First-principles data

## FeO<sub>3</sub>Sb (R3c), +2.25% shear strain between [11-20] and [0001]
PET-OMat-S (machine-learned potential) results
energy relative to the unstrained cell: 0.303 meV/atom
shear stress: 0.292 GPa

## Ge<sub>4</sub>LaNi<sub>2</sub>Pr (Immm)
PBE results
formation energy: -0.70 eV/atom

## ordered AlAs<sub>0.5</sub>Sb<sub>0.5</sub> (P3m1), -1% biaxial strain in the (0001) plane
PBEsol results
lattice constant a: 4.135 Å
lattice constant c: 6.924 Å
density: 4.061 g/cm³
mean distance to the nearest neighbour: 2.511 Å
shortest distance from Sb to its first shell of neighbours: 2.600 Å
longest distance from Sb to its first shell of neighbours: 2.665 Å

## Ba<sub>3</sub>O<sub>9</sub>Ti<sub>2</sub>Zr (Pmm2)
PBE results
mean electron effective mass: 0.77 m_e

## NZr (P6<sub>3</sub>/mmc), on the lattice of NbN
LDA (VWN) results
density of states within about 0.2 eV of the Fermi level: 0.332 states/eV per atom
mean Fermi velocity: 6.235 10⁵ m/s

## hexagonal Li<sub>3</sub>P, +1% biaxial strain in the (0001) plane
revPBE+D3(BJ) results
energy relative to the unstrained cell: 1.189 meV/atom
mean in-plane stress, positive in tension: 1.452 GPa

## Cd<sub>4</sub>Hg<sub>2</sub>S<sub>3</sub>Se<sub>3</sub> (P3m1)
rSCAN results
remark: doubtful: it includes the strain energy of another functional's geometry
formation energy: -0.58 eV/atom

## defect chalcopyrite HgGa2Se4 (I-4), +2% biaxial strain in the (001) plane
PBE0@PBE results
calculated band gap: 2.39 eV
observed: unstrained HgGa2Se4 (I-4): band gap = 1.95 eV (single crystal, photoelectric measurements)

## Mo<sub>3</sub>S<sub>8</sub>V (Imm2), +1.5% shear strain between [100] and [001]
r2SCAN+D3(BJ) results
calculated band gap: 0.00 eV

## ordered InTe<sub>0.25</sub>Se<sub>0.5</sub>S<sub>0.25</sub> (Fmm2)
PBEsol results
lowest optical phonon at the zone centre (negative if imaginary): -35.49 cm⁻¹

## HfS<sub>4</sub>Sn (Imma), -2.25% biaxial strain in the (010) plane, other dimensions held
MACE-MPA-0 (machine-learned potential) results
energy relative to the unstrained cell: 8.299 meV/atom
mean in-plane stress, positive in tension: -2.617 GPa

## ordered Hf<sub>0.5</sub>Zr<sub>0.5</sub>PBr, 2D form
PBEsol results
remark: doubtful
hole mass (harmonic mean over directions): 0.714 m_e

## β-BFe (Pnma), +2% biaxial strain in the (001) plane
revPBE results
calculated band gap: 0.00 eV
observed: unstrained BFe (Pnma): band gap = 0 eV (a metal, no gap)

## rock-salt GaP
PET-OMAD-S (machine-learned potential) results
bulk modulus: 84 GPa
observed: GaP (zincblende, F-43m): bulk modulus = 87.4 GPa (EXAFS)

## MoOSe (P4/nmm)
PBE results
density of states within about 0.2 eV of the Fermi level: 0.606 states/eV per atom
shear modulus (Hill average): 13.30 GPa
Young's modulus (Hill average): 35.69 GPa
elastic constant C11: 149.8 GPa
elastic constant C12: 110.9 GPa
elastic constant C13: 4.76 GPa

## GeNi (P2<sub>1</sub>3)
PBEsol results
density of states within about 0.2 eV of the Fermi level: 0.386 states/eV per atom
energy relative to the Pnma structure: 137.8 meV/atom

## CGeSiSn (Pmm2), at 20 GPa
PBEsol results
lattice constant a: 2.997 Å
lattice constant b: 3.952 Å
lattice constant c: 5.148 Å
density: 6.303 g/cm³
mean distance to the nearest neighbour: 2.019 Å
shortest distance from Sn to its first shell of neighbours: 2.143 Å

## ordered Sc<sub>0.25</sub>Ga<sub>0.25</sub>Al<sub>0.5</sub>N (P-42m)
PBE results
formation energy: -1.32 eV/atom

## wurtzite AlN (P63mc), at 3 GPa
r2SCAN+D4 results
mean electron effective mass: 0.32 m_e

## CGe<sub>2</sub>Si (Cm), +4.5% uniaxial strain along [001], other dimensions held
r2SCAN results
mean distance to the nearest neighbour: 2.100 Å
shortest distance from Si to its first shell of neighbours: 1.944 Å
longest distance from Si to its first shell of neighbours: 2.525 Å

## CsCl-type RuSi (Pm-3m), +2% biaxial strain in the (001) plane, other dimensions held
RPBE results
remark: doubtful
density of states within about 0.2 eV of the Fermi level: 0.147 states/eV per atom

## ordered Sn<sub>0.25</sub>Ge<sub>0.75</sub>C (C2/m)
GFN1-xTB (tight binding) results
energy relative to the Pm order: 11.03 meV/atom

## FeMn<sub>2</sub>PtZn<sub>4</sub> (Pmmm), -1% uniaxial strain along [100]
PBEsol results
net magnetic moment: 1.04 μB/atom

## GaIn<sub>5</sub>N<sub>6</sub> (P3m1)
PET-MAD-S 1.6 (machine-learned potential) results
formation energy: -0.18 eV/atom